{"formula": "NaAlS2", "sg": "R3m", "xc": "PBEsol", "lowest zone-center optical phonon frequency (negative if imaginary) [cm^-1]": 129.6, "ε∞ (isotropic average)": 5.322, "static refractive index n(0) averaged over directions": 2.307, "birefringence Δn (ne − no)": -0.264}
{"formula": "RbF2", "sg": "#139", "xc": "HSE06", "lowest zone-center optical phonon frequency (negative if imaginary) [cm^-1]": -33.75}
{"formula": "In3GaAsPSb2", "sg": "#8", "case": "(001) plane strained biaxially by -1%", "xc": "r²SCAN", "lowest zone-center optical phonon frequency (negative if imaginary) [cm^-1]": 37.22}
{"formula": "Na3CdF6", "sg": "#146", "xc": "r²SCAN", "lowest zone-center optical phonon frequency (negative if imaginary) [cm^-1]": 126.0}
{"formula": "Cs2Hg3Pb2S8", "sg": "#2", "xc": "HSE06", "lowest zone-center optical phonon frequency (negative if imaginary) [cm^-1]": 21.69}
{"formula": "Mg3Si2", "sg": "P4/mbm", "xc": "PET-OMat-S (machine-learned potential)", "lowest zone-center optical phonon frequency (negative if imaginary) [cm^-1]": 136.1}
{"formula": "LuScTi4Co6", "sg": "I4/mmm", "case": "at 5 GPa", "xc": "r²SCAN", "lowest zone-center optical phonon frequency (negative if imaginary) [cm^-1]": 98.59}
{"formula": "15R-ZnS", "xc": "PBEsol", "lowest zone-center optical phonon frequency (negative if imaginary) [cm^-1]": 48.22, "ε∞ (isotropic average)": 6.037, "static refractive index n(0) averaged over directions": 2.457, "birefringence Δn (ne − no)": 0.021, "expt.": "ZnS (cubic, F-43m): electronic permittivity 5.13; ZnS (phase not stated): refractive index 2.35 (at 589 nm, 293 K); ZnS (wurtzite, P63mc): size of the birefringence 0.02"}
{"formula": "InGa5BSb7", "sg": "#160", "xc": "PBEsol", "lowest zone-center optical phonon frequency (negative if imaginary) [cm^-1]": 24.77}
{"formula": "CaPdAl6", "sg": "P4/mmm", "case": "-2.4% biaxial strain in the (001) plane, other dimensions held", "xc": "r²SCAN", "lowest zone-center optical phonon frequency (negative if imaginary) [cm^-1]": 118.2}
{"formula": "Al7P2As3Sb2", "sg": "#160", "case": "+3% (10-10) biaxial strain, out-of-plane dimension fixed", "xc": "PBEsol", "lowest zone-center optical phonon frequency (negative if imaginary) [cm^-1]": 35.75}
{"formula": "AlB2N2P", "sg": "#119", "case": "-3% axial strain in the [110] direction", "xc": "r²SCAN", "lowest zone-center optical phonon frequency (negative if imaginary) [cm^-1]": 286.6, "lattice thermal conductivity at 300 K, averaged over x, y and z [W m⁻¹ K⁻¹]": 62.83, "lattice thermal conductivity perpendicular to the c axis at 300 K [W m⁻¹ K⁻¹]": 70.18, "average κL at 300 K (isotopically pure) [W m⁻¹ K⁻¹]": 64.85}